Relaxed structures from a DFT study of the reaction H2O → OH* + H* (dissociative adsorption) on bare Ge(100), with buckled dimers (p(2×2))

They can include metastable forms and reference structures, such as a clean host or a free molecule. Learned potentials proposed many of the starting structures, and made any amorphous part.

A slab (Ge56H18O), relaxed in r2SCAN+rVV10 with the first 32 atoms held:
75
Lattice="11.3135 0 0 0 11.3135 0 0 0 25" pbc="T T F"
H 3.683 0.842 6.007
H 9.322 0.855 6
H 4.815 1.974 6.007
H 10.459 1.992 6
H 0.855 3.665 6
H 6.498 3.683 6.007
H 1.992 4.802 6
H 7.63 4.815 6.007
H 3.665 6.511 6
H 9.34 6.498 6.007
H 4.802 7.649 6
H 10.472 7.63 6.007
H 0.842 9.34 6.007
H 6.511 9.322 6
H 1.974 10.472 6.007
H 7.649 10.459 6
Ge 2.828 0 6.938
Ge 8.485 0 6.938
Ge 0 2.828 6.938
Ge 5.657 2.828 6.938
Ge 2.828 5.657 6.938
Ge 8.485 5.657 6.938
Ge 0 8.485 6.938
Ge 5.657 8.485 6.938
Ge 1.414 1.414 8.352
Ge 7.071 1.414 8.352
Ge 4.243 4.243 8.352
Ge 9.899 4.243 8.352
Ge 1.414 7.071 8.352
Ge 7.071 7.071 8.352
Ge 4.243 9.899 8.352
Ge 9.899 9.899 8.352
Ge 11.303 0.017 9.756
Ge 8.527 2.786 9.763
Ge 2.785 2.869 9.759
Ge 0.008 5.648 9.76
Ge 5.65 5.665 9.76
Ge 2.873 8.442 9.761
Ge 8.439 8.528 9.76
Ge 5.666 11.303 9.761
Ge 4.223 1.434 11.083
Ge 7.095 4.227 11.087
Ge 9.874 7.091 11.079
Ge 1.435 9.89 11.069
Ge 9.916 1.39 11.266
Ge 1.393 4.259 11.259
Ge 4.272 7.052 11.262
Ge 7.049 9.918 11.266
Ge 0.004 8.498 12.435
Ge 5.658 2.826 12.466
Ge 8.499 5.643 12.474
Ge 2.836 11.305 12.47
Ge 0 2.823 12.721
Ge 2.833 5.655 12.706
Ge 5.671 8.474 12.735
Ge 8.488 11.302 12.728
Ge 1.418 7.232 13.981
Ge 1.565 1.432 14.054
Ge 7.095 1.56 14.06
Ge 4.218 4.096 14.053
Ge 9.745 4.211 14.053
Ge 7.251 7.094 14.074
Ge 9.87 9.722 14.058
Ge 4.09 9.855 14.073
Ge 6.366 4.955 14.836
Ge 0.692 10.603 14.832
Ge 4.955 0.691 14.865
Ge 10.68 6.296 14.964
Ge 2.361 8.894 15.637
Ge 3.259 2.397 15.654
Ge 8.046 3.263 15.665
Ge 8.945 8.036 15.709
H 0.766 4.865 16.754
O 0.262 5.679 16.9
H 0.92 6.357 17.119

A slab (Ge56H18O), relaxed in r2SCAN+rVV10 with the first 32 atoms held:
75
Lattice="11.3135 0 0 0 11.3135 0 0 0 25" pbc="T T F"
H 3.683 0.842 6.007
H 9.322 0.855 6
H 4.815 1.974 6.007
H 10.459 1.992 6
H 0.855 3.665 6
H 6.498 3.683 6.007
H 1.992 4.802 6
H 7.63 4.815 6.007
H 3.665 6.511 6
H 9.34 6.498 6.007
H 4.802 7.649 6
H 10.472 7.63 6.007
H 0.842 9.34 6.007
H 6.511 9.322 6
H 1.974 10.472 6.007
H 7.649 10.459 6
Ge 2.828 0 6.938
Ge 8.485 0 6.938
Ge 0 2.828 6.938
Ge 5.657 2.828 6.938
Ge 2.828 5.657 6.938
Ge 8.485 5.657 6.938
Ge 0 8.485 6.938
Ge 5.657 8.485 6.938
Ge 1.414 1.414 8.352
Ge 7.071 1.414 8.352
Ge 4.243 4.243 8.352
Ge 9.899 4.243 8.352
Ge 1.414 7.071 8.352
Ge 7.071 7.071 8.352
Ge 4.243 9.899 8.352
Ge 9.899 9.899 8.352
Ge 11.307 0.005 9.759
Ge 8.529 2.783 9.759
Ge 2.788 2.873 9.761
Ge 0.009 5.649 9.76
Ge 5.639 5.667 9.755
Ge 2.87 8.442 9.761
Ge 8.443 8.531 9.76
Ge 5.666 11.306 9.762
Ge 4.221 1.434 11.087
Ge 7.078 4.218 11.066
Ge 9.881 7.098 11.08
Ge 1.43 9.872 11.086
Ge 9.923 1.389 11.258
Ge 1.399 4.266 11.262
Ge 4.262 7.05 11.264
Ge 7.051 9.922 11.264
Ge 8.47 5.65 12.428
Ge 5.667 2.82 12.475
Ge 0.019 8.468 12.479
Ge 2.827 11.31 12.467
Ge 0.006 2.823 12.709
Ge 2.833 5.657 12.731
Ge 5.661 8.482 12.719
Ge 8.5 11.305 12.724
Ge 9.737 4.238 13.978
Ge 7.235 7.094 14.043
Ge 1.566 1.441 14.061
Ge 7.125 1.563 14.071
Ge 4.219 4.085 14.064
Ge 1.452 7.227 14.07
Ge 9.881 9.735 14.061
Ge 4.1 9.875 14.056
Ge 6.361 4.961 14.835
Ge 0.704 10.61 14.841
Ge 4.975 0.7 14.854
Ge 10.662 6.3 14.945
Ge 8.076 3.297 15.634
Ge 3.273 2.384 15.67
Ge 8.93 8.033 15.658
Ge 2.399 8.933 15.671
H 10.439 4.712 17.024
O 10.97 5.526 16.995
H 10.502 6.156 17.562

A slab (Ge56H18O), relaxed in r2SCAN+rVV10 with the first 32 atoms held:
75
Lattice="11.3135 0 0 0 11.3135 0 0 0 25" pbc="T T F"
H 3.683 0.842 6.007
H 9.322 0.855 6
H 4.815 1.974 6.007
H 10.459 1.992 6
H 0.855 3.665 6
H 6.498 3.683 6.007
H 1.992 4.802 6
H 7.63 4.815 6.007
H 3.665 6.511 6
H 9.34 6.498 6.007
H 4.802 7.649 6
H 10.472 7.63 6.007
H 0.842 9.34 6.007
H 6.511 9.322 6
H 1.974 10.472 6.007
H 7.649 10.459 6
Ge 2.828 0 6.938
Ge 8.485 0 6.938
Ge 0 2.828 6.938
Ge 5.657 2.828 6.938
Ge 2.828 5.657 6.938
Ge 8.485 5.657 6.938
Ge 0 8.485 6.938
Ge 5.657 8.485 6.938
Ge 1.414 1.414 8.352
Ge 7.071 1.414 8.352
Ge 4.243 4.243 8.352
Ge 9.899 4.243 8.352
Ge 1.414 7.071 8.352
Ge 7.071 7.071 8.352
Ge 4.243 9.899 8.352
Ge 9.899 9.899 8.352
Ge 11.289 0.034 9.763
Ge 8.522 2.796 9.762
Ge 2.795 2.855 9.765
Ge 0.025 5.627 9.762
Ge 5.644 5.668 9.761
Ge 2.847 8.462 9.758
Ge 8.454 8.514 9.751
Ge 5.67 11.305 9.762
Ge 4.222 1.411 11.103
Ge 7.085 4.23 11.093
Ge 9.877 7.065 11.068
Ge 1.415 9.907 11.083
Ge 4.236 7.054 11.242
Ge 7.081 9.923 11.245
Ge 9.923 1.435 11.282
Ge 1.395 4.223 11.276
Ge 11.289 8.482 12.427
Ge 2.789 0.022 12.493
Ge 5.657 2.824 12.481
Ge 8.544 5.601 12.475
Ge 8.493 0.005 12.718
Ge 2.83 5.651 12.706
Ge 5.66 8.488 12.662
Ge 0.014 2.824 12.797
Ge 7.127 7.03 14.025
Ge 1.239 7.058 13.97
Ge 1.495 1.317 14.112
Ge 7.135 1.581 14.075
Ge 4.199 4.089 14.074
Ge 9.839 4.321 14.119
Ge 4.211 9.943 14.052
Ge 10.077 9.957 14.051
Ge 9.294 7.786 14.837
Ge 4.965 0.799 14.869
Ge 6.382 4.865 14.854
Ge 2.076 9.148 14.963
Ge 3.202 2.391 15.636
Ge 10.922 6.055 15.603
Ge 8.134 3.268 15.655
Ge 0.431 10.945 15.653
H 1.772 7.522 16.979
O 2.352 8.305 16.996
H 1.91 8.938 17.582

A slab (Ge56H18O), relaxed in r2SCAN+rVV10 with the first 32 atoms held:
75
Lattice="11.3135 0 0 0 11.3135 0 0 0 25" pbc="T T F"
H 3.683 0.842 6.007
H 9.322 0.855 6
H 4.815 1.974 6.007
H 10.459 1.992 6
H 0.855 3.665 6
H 6.498 3.683 6.007
H 1.992 4.802 6
H 7.63 4.815 6.007
H 3.665 6.511 6
H 9.34 6.498 6.007
H 4.802 7.648 6
H 10.472 7.63 6.007
H 0.842 9.34 6.007
H 6.511 9.322 6
H 1.974 10.472 6.007
H 7.648 10.459 6
Ge 2.828 0 6.938
Ge 8.485 0 6.938
Ge 0 2.828 6.938
Ge 5.657 2.828 6.938
Ge 2.828 5.657 6.938
Ge 8.485 5.657 6.938
Ge 0 8.485 6.938
Ge 5.657 8.485 6.938
Ge 1.414 1.414 8.352
Ge 7.071 1.414 8.352
Ge 4.243 4.243 8.352
Ge 9.899 4.243 8.352
Ge 1.414 7.071 8.352
Ge 7.071 7.071 8.352
Ge 4.243 9.899 8.352
Ge 9.899 9.899 8.352
Ge 11.305 0.009 9.761
Ge 8.532 2.786 9.759
Ge 2.783 2.873 9.757
Ge 0.004 5.652 9.759
Ge 5.648 5.666 9.76
Ge 2.873 8.445 9.761
Ge 8.441 8.529 9.761
Ge 5.667 11.296 9.754
Ge 4.217 1.421 11.063
Ge 7.096 4.222 11.078
Ge 9.87 7.087 11.085
Ge 1.434 9.878 11.086
Ge 9.923 1.395 11.264
Ge 1.389 4.268 11.257
Ge 4.267 7.057 11.262
Ge 7.049 9.92 11.264
Ge 5.648 2.811 12.428
Ge 2.82 0.011 12.472
Ge 8.463 5.677 12.476
Ge 11.308 8.484 12.466
Ge 8.481 0.006 12.718
Ge 11.306 2.845 12.723
Ge 2.823 5.664 12.707
Ge 5.656 8.491 12.731
Ge 7.099 1.583 14.044
Ge 4.237 4.08 13.974
Ge 1.563 1.468 14.07
Ge 9.735 4.229 14.056
Ge 7.223 7.108 14.071
Ge 1.447 7.228 14.06
Ge 9.873 9.758 14.056
Ge 4.086 9.881 14.061
Ge 4.965 0.709 14.833
Ge 10.614 6.366 14.835
Ge 0.699 10.631 14.849
Ge 6.298 5.002 14.945
Ge 3.298 2.422 15.633
Ge 8.038 3.277 15.658
Ge 8.932 8.056 15.671
Ge 2.386 8.935 15.668
H 4.697 4.722 17.008
O 5.481 5.296 16.981
H 6.12 4.89 17.585

A slab (Ge56H18O), relaxed in r2SCAN+rVV10 with the first 32 atoms held:
75
Lattice="11.3135 0 0 0 11.3135 0 0 0 25" pbc="T T F"
H 3.683 0.842 6.007
H 9.322 0.855 6
H 4.815 1.974 6.007
H 10.459 1.992 6
H 0.855 3.665 6
H 6.498 3.683 6.007
H 1.992 4.802 6
H 7.63 4.815 6.007
H 3.665 6.511 6
H 9.34 6.498 6.007
H 4.802 7.649 6
H 10.472 7.63 6.007
H 0.842 9.34 6.007
H 6.511 9.322 6
H 1.974 10.472 6.007
H 7.649 10.459 6
Ge 2.828 0 6.938
Ge 8.485 0 6.938
Ge 0 2.828 6.938
Ge 5.657 2.828 6.938
Ge 2.828 5.657 6.938
Ge 8.485 5.657 6.938
Ge 0 8.485 6.938
Ge 5.657 8.485 6.938
Ge 1.414 1.414 8.352
Ge 7.071 1.414 8.352
Ge 4.243 4.243 8.352
Ge 9.899 4.243 8.352
Ge 1.414 7.071 8.352
Ge 7.071 7.071 8.352
Ge 4.243 9.899 8.352
Ge 9.899 9.899 8.352
Ge 11.308 0.005 9.764
Ge 8.52 2.793 9.757
Ge 2.792 2.866 9.758
Ge 0.013 5.647 9.758
Ge 5.643 5.671 9.761
Ge 2.874 8.439 9.762
Ge 8.447 8.522 9.757
Ge 5.667 11.3 9.758
Ge 4.231 1.434 11.081
Ge 7.086 4.227 11.082
Ge 9.88 7.084 11.08
Ge 1.44 9.873 11.091
Ge 9.913 1.4 11.251
Ge 1.407 4.269 11.253
Ge 4.26 7.054 11.273
Ge 7.044 9.906 11.253
Ge 2.832 0.007 12.473
Ge 5.624 2.857 12.456
Ge 8.456 5.69 12.455
Ge 11.305 8.483 12.475
Ge 0.013 2.825 12.695
Ge 2.834 5.644 12.734
Ge 5.668 8.48 12.734
Ge 8.488 11.301 12.695
Ge 7.015 1.487 14.003
Ge 9.827 4.299 14.002
Ge 1.562 1.452 14.063
Ge 4.25 4.101 14.059
Ge 7.211 7.063 14.058
Ge 1.457 7.229 14.065
Ge 9.858 9.751 14.067
Ge 4.083 9.858 14.065
Ge 0.69 10.621 14.837
Ge 4.877 0.702 14.864
Ge 10.614 6.435 14.866
Ge 7.864 3.45 15.244
Ge 6.101 5.212 15.229
Ge 3.243 2.438 15.672
Ge 8.872 8.069 15.674
Ge 2.378 8.935 15.671
H 5.801 5.513 16.707
O 8.232 3.083 16.963
H 8.903 2.399 17.052

A slab (Ge56H18O), relaxed in r2SCAN+rVV10 with the first 32 atoms held:
75
Lattice="11.3135 0 0 0 11.3135 0 0 0 25" pbc="T T F"
H 3.683 0.842 6.007
H 9.322 0.855 6
H 4.815 1.974 6.007
H 10.459 1.992 6
H 0.855 3.665 6
H 6.498 3.683 6.007
H 1.992 4.802 6
H 7.63 4.815 6.007
H 3.665 6.511 6
H 9.34 6.498 6.007
H 4.802 7.649 6
H 10.472 7.63 6.007
H 0.842 9.34 6.007
H 6.511 9.322 6
H 1.974 10.472 6.007
H 7.649 10.459 6
Ge 2.828 0 6.938
Ge 8.485 0 6.938
Ge 0 2.828 6.938
Ge 5.657 2.828 6.938
Ge 2.828 5.657 6.938
Ge 8.485 5.657 6.938
Ge 0 8.485 6.938
Ge 5.657 8.485 6.938
Ge 1.414 1.414 8.352
Ge 7.071 1.414 8.352
Ge 4.243 4.243 8.352
Ge 9.899 4.243 8.352
Ge 1.414 7.071 8.352
Ge 7.071 7.071 8.352
Ge 4.243 9.899 8.352
Ge 9.899 9.899 8.352
Ge 11.306 0.01 9.757
Ge 8.525 2.789 9.758
Ge 2.784 2.874 9.763
Ge 0.014 5.643 9.761
Ge 5.644 5.666 9.757
Ge 2.867 8.446 9.759
Ge 8.449 8.522 9.759
Ge 5.662 11.309 9.764
Ge 4.218 1.44 11.093
Ge 7.09 4.229 11.078
Ge 9.887 7.089 11.081
Ge 1.43 9.88 11.082
Ge 9.926 1.4 11.252
Ge 1.396 4.261 11.273
Ge 4.253 7.045 11.255
Ge 7.055 9.915 11.254
Ge 8.508 5.629 12.446
Ge 5.666 2.831 12.476
Ge 0.034 8.46 12.458
Ge 2.827 11.308 12.475
Ge 8.482 0.011 12.702
Ge 11.301 2.828 12.728
Ge 2.824 5.669 12.733
Ge 5.642 8.492 12.701
Ge 9.745 4.239 14.039
Ge 7.155 7.023 13.997
Ge 9.948 9.814 14.005
Ge 1.568 1.452 14.066
Ge 7.104 1.558 14.068
Ge 4.199 4.085 14.066
Ge 1.42 7.223 14.059
Ge 4.09 9.863 14.068
Ge 4.96 0.691 14.845
Ge 6.353 4.889 14.863
Ge 0.77 10.61 14.87
Ge 10.855 6.116 15.187
Ge 9.069 7.896 15.259
Ge 3.27 2.384 15.678
Ge 8.086 3.246 15.663
Ge 2.415 8.881 15.686
H 8.657 8.304 16.685
O 0.054 5.733 16.868
H 10.739 5.148 17.304

A slab (Ge56H18O), relaxed in r2SCAN+rVV10 with the first 32 atoms held:
75
Lattice="11.3135 0 0 0 11.3135 0 0 0 25" pbc="T T F"
H 3.683 0.842 6.007
H 9.322 0.855 6
H 4.815 1.974 6.007
H 10.459 1.992 6
H 0.855 3.665 6
H 6.498 3.683 6.007
H 1.992 4.802 6
H 7.63 4.815 6.007
H 3.665 6.511 6
H 9.34 6.498 6.007
H 4.802 7.649 6
H 10.472 7.63 6.007
H 0.842 9.34 6.007
H 6.511 9.322 6
H 1.974 10.472 6.007
H 7.649 10.459 6
Ge 2.828 0 6.938
Ge 8.485 0 6.938
Ge 0 2.828 6.938
Ge 5.657 2.828 6.938
Ge 2.828 5.657 6.938
Ge 8.485 5.657 6.938
Ge 0 8.485 6.938
Ge 5.657 8.485 6.938
Ge 1.414 1.414 8.352
Ge 7.071 1.414 8.352
Ge 4.243 4.243 8.352
Ge 9.899 4.243 8.352
Ge 1.414 7.071 8.352
Ge 7.071 7.071 8.352
Ge 4.243 9.899 8.352
Ge 9.899 9.899 8.352
Ge 11.31 0.009 9.762
Ge 8.527 2.787 9.757
Ge 2.783 2.877 9.756
Ge 0.001 5.65 9.764
Ge 5.639 5.672 9.759
Ge 2.868 8.446 9.763
Ge 8.446 8.518 9.757
Ge 5.669 11.305 9.756
Ge 4.22 1.437 11.072
Ge 7.101 4.242 11.07
Ge 9.879 7.099 11.1
Ge 1.428 9.874 11.093
Ge 7.053 9.911 11.244
Ge 9.921 1.397 11.257
Ge 1.394 4.264 11.256
Ge 4.253 7.05 11.267
Ge 5.669 2.839 12.437
Ge 2.84 0.003 12.469
Ge 8.502 5.628 12.478
Ge 0.03 8.464 12.485
Ge 0.011 2.821 12.713
Ge 2.793 5.679 12.726
Ge 5.666 8.483 12.709
Ge 8.522 11.265 12.695
Ge 7.034 1.444 13.981
Ge 4.181 4.081 14.016
Ge 9.888 4.334 14.034
Ge 7.268 7.147 14.05
Ge 1.561 1.426 14.06
Ge 1.372 7.192 14.08
Ge 9.877 9.71 14.074
Ge 4.077 9.828 14.06
Ge 6.233 5.097 14.806
Ge 0.706 10.585 14.831
Ge 4.899 0.658 14.859
Ge 7.976 3.345 15.198
Ge 10.729 6.289 15.307
Ge 3.256 2.401 15.666
Ge 8.911 8.065 15.734
Ge 2.378 8.889 15.655
H 8.153 3.087 16.701
H 0.623 5.183 16.98
O 11.181 5.78 16.977

A slab (Ge56H18O), relaxed in r2SCAN+rVV10 with the first 32 atoms held:
75
Lattice="11.3135 0 0 0 11.3135 0 0 0 25" pbc="T T F"
H 3.683 0.842 6.007
H 9.322 0.855 6
H 4.815 1.974 6.007
H 10.459 1.992 6
H 0.855 3.665 6
H 6.498 3.683 6.007
H 1.992 4.802 6
H 7.63 4.815 6.007
H 3.665 6.511 6
H 9.34 6.498 6.007
H 4.802 7.648 6
H 10.472 7.63 6.007
H 0.842 9.34 6.007
H 6.511 9.322 6
H 1.974 10.472 6.007
H 7.648 10.459 6
Ge 2.828 0 6.938
Ge 8.485 0 6.938
Ge 0 2.828 6.938
Ge 5.657 2.828 6.938
Ge 2.828 5.657 6.938
Ge 8.485 5.657 6.938
Ge 0 8.485 6.938
Ge 5.657 8.485 6.938
Ge 1.414 1.414 8.352
Ge 7.071 1.414 8.352
Ge 4.243 4.243 8.352
Ge 9.899 4.243 8.352
Ge 1.414 7.071 8.352
Ge 7.071 7.071 8.352
Ge 4.243 9.899 8.352
Ge 9.899 9.899 8.352
Ge 11.308 0.004 9.764
Ge 8.521 2.793 9.757
Ge 2.792 2.867 9.757
Ge 0.013 5.648 9.757
Ge 5.642 5.671 9.76
Ge 2.874 8.44 9.763
Ge 8.445 8.525 9.756
Ge 5.665 11.302 9.758
Ge 4.229 1.434 11.082
Ge 7.083 4.226 11.079
Ge 9.88 7.086 11.077
Ge 1.441 9.874 11.092
Ge 9.912 1.398 11.251
Ge 1.407 4.27 11.252
Ge 4.26 7.054 11.273
Ge 7.043 9.908 11.253
Ge 8.452 5.693 12.445
Ge 2.824 0.014 12.477
Ge 5.625 2.857 12.457
Ge 11.302 8.486 12.475
Ge 0.013 2.824 12.692
Ge 2.833 5.646 12.734
Ge 5.667 8.483 12.732
Ge 8.486 11.302 12.697
Ge 7.021 1.492 14.007
Ge 9.834 4.311 13.983
Ge 1.553 1.455 14.073
Ge 4.25 4.101 14.057
Ge 7.213 7.066 14.053
Ge 1.462 7.235 14.066
Ge 9.858 9.754 14.065
Ge 4.082 9.86 14.062
Ge 0.685 10.625 14.845
Ge 4.88 0.702 14.854
Ge 10.618 6.442 14.862
Ge 7.902 3.455 15.23
Ge 6.109 5.206 15.219
Ge 3.246 2.438 15.67
Ge 8.874 8.071 15.671
Ge 2.382 8.938 15.675
H 5.811 5.507 16.701
O 8.514 3.038 16.869
H 7.797 2.972 17.508
